Computed values

Q: What does r²SCAN give for Ti2La6O5S8 (P21/m)?
A: The shortest Ti–O distance is 1.83 Å, the shortest Ti–S distance is 2.31 Å, the shortest La–O distance is 2.44 Å and the shortest La–S distance is 2.78 Å.

Task: estimate the r²SCAN result for ZnPtPdLa2 (P21/m).
Answer: average net Bader charge per La atom 1.42 e, average net Bader charge per Pd atom -1.40 e, average net Bader charge per Pt atom -1.39 e and average net Bader charge per Zn atom -0.04 e

Task: estimate the r²SCAN result for Y2FeRu5B2 (P4/mbm).
Answer: average net Bader charge per Y atom 1.60 e, average net Bader charge per Fe atom 0.33 e, average net Bader charge per Ru atom -0.54 e and average net Bader charge per B atom -0.41 e

Task: estimate the r²SCAN result for Zn2CeBaSi2 (P-3m1).
Answer: shortest Zn–Si distance 2.45 Å, shortest Ce–Zn distance 3.19 Å and shortest Ba–Si distance 3.55 Å

Q: What does r²SCAN give for FeCu2Se4 (Imma)?
A: The V_zz at the Fe nucleus is 2.05 ×10²¹ V/m² and the iron electric field gradient (EFG) asymmetry parameter is 0.12.

Task: estimate the r²SCAN result for Al4Cr2Zr (I4/mmm).
Answer: average net Bader charge per Zr atom 1.07 e, average net Bader charge per Cr atom -0.13 e and average net Bader charge per Al atom -0.21 e

Task: estimate the r²SCAN result for Ca14LaMg (P4/mmm).
Answer: incompressibility 18 GPa

Task: estimate the HSE result for Mn4P6ON12 (I-43m).
Answer: calculated smallest direct band-gap energy E_g,dir 4.34 eV

Task: estimate the r²SCAN result for Sn3PdY4 (Pmm2).
Answer: incompressibility 72 GPa

Task: estimate the r²SCAN result for CaBa4Sb3O12 (Im-3m).
Answer: interband contribution to ε_2 at 3 eV 0.00 and interband contribution to ε_2 at 5 eV 1.6

Q: What does r²SCAN give for Fe3Y (R-3m)?
A: The C11 is 184 GPa, the C12 is 73.2 GPa, the C13 is 64.6 GPa, the C33 is 212 GPa, the C44 is 49.6 GPa and the C14 is 6.2 GPa.

Task: estimate the r2SCAN+rVV10 shifted to the HSE06 gap result for Na3BiPu2Se6 (C2/m).
Answer: static refractive index n(0) 2.42, high-frequency relative permittivity 5.85, RI at 589 nm 2.55, zero-frequency electronic birefringence Δn(0) 0.189, birefringence at 589 nm 0.248 and lowest photon energy with direct absorption coefficient α_dir ≥ 1 μm⁻¹ 2.79 eV